| Formula | Case | Method | Remark | Result |
|---|---|---|---|---|
| amorphous InGaZnO4 of low density (5.24 g/cm³) | O atom (bonded to 2 In and 2 Zn; 3.67 Å from the defect) (the lower in coupling of 2 such) at interstitial H (charge +1; as a hydroxyl; nearest metals Zn at 2.5 Å, Zn at 2.5 Å, In at 2.8 Å, In at 2.8 Å and Ga at 2.9 Å) | HSE06 on r2SCAN geometries | such values missed their lab check; a learned potential made the glass; includes a lasting rearrangement of the glass | quadrupole coupling C_Q of ¹⁷O 1.01 MHz |
| chlorine incorporated in place of oxygen in an amorphous Ga-Zn-O network (Ga-to-Zn ratio of 5 to 1) | relative to half a molecule each of Cl2 and O2, electron chemical potential at the CBM, O site originally bonded to Ga at 1.83, 1.84 and 1.92 Å | HSE06 (relaxed in HSE06) | a learned potential made the glass; not checked against measurements; one site in one model; the ion has left its site, so it's more like an interstitial near a neutral vacancy | formation energy (charge -1) 4.22 eV |
| HfO2 glass | reaction Hf-O + H2O → Hf-OH + H-O of one molecule with one Hf-O bond, at a typical 2.48 Å bond making Hf–O–Hf angles of 96° and 138°, target Hf bonded to 7 O, leaving O to 3 Hf | r2SCAN+rVV10 | this method missed its lab check on reaction energies; a learned potential made the glass; other bonds change too; the search is unsure in glasses with a metal; includes a lasting rearrangement of the glass; the search may have missed a lower form | free energy of reaction (each gas at 1 bar, 25 °C) 0.25 eV; free energy of reaction (each gas at 1 bar, 400 °C) 0.90 eV; free energy of reaction (each gas at 1 bar, 900 °C) 1.72 eV |
| intermediate in the addition MoOCl4(g) + BH3(g) → MoH(BH2O)Cl4(g) | spin singlet, original and newly formed bonds coexisting | r2SCAN-D4//ωB97X-D3(BJ) | not checked against measurements | enthalpy at 298 K relative to the separated reactants -58.1 kJ/mol |
| anion dissociation (SiClBr3⁻ → SiClBr2⁻ + Br, gas phase) | - | ωB97M-V//ωB97X-D3(BJ) | not checked against measurements | dissociation energy at 0 K 1.78 eV |
| Pca21-phase Hf0.5Zr0.5O2 with silicon on 6.25% of its cation sites and charge-uncompensated vacancies on 3.12% of its O sites | zero stress, one Hf15Zr15Si2O62 SQS supercell, coherent switching, oxygen moving across the cation planes, Pbcm pathway | r2SCAN+rVV10 | this method missed its lab check; the polar phase is strongly distorted; real films switch at far lower fields | intrinsic coercive field from the path's steepest slope (forward) 31.0 MV/cm; intrinsic coercive field from the path's steepest slope (backward) 18.0 MV/cm |
| clean (0001) facet of Ru | reaction RuO4 → RuO3* + O* at a full inhibitor layer of 3-hexyne (bound by hexyne → C6H9* + ½ H2; 3.2 per nm²), at a gas pressure of 10 Pa, in a 1.57 nm² simulation cell | transition-state theory on optB88-vdW//r2SCAN+rVV10 | not checked against measurements; from a constrained structure, not a true saddle; its electronic state is in doubt; the adsorbed precursor is ionized, so this holds only at about one per cell; the top may be a constrained point on the way into the layer; with estimated vibrations | Arrhenius activation energy of the reaction from the adsorbed state (250 °C) 0.23 eV; log10 of the rate constant of the reaction from the adsorbed state in s⁻¹ (250 °C) 9.4 |
| O_N at the 180° domain wall parallel to (11-20) in hexagonal wurtzite AlN | armchair IDB, charge state q = +1, defect coverage of 1 per 107 Å² of domain wall | r2SCAN on r2SCAN+rVV10 geometries | not checked against measurements; uncorrected for its images' field, which can attract the wall | binding energy to the wall (positive if they attract) 0.108 eV; size of its energy difference between the two domains 0.000 eV |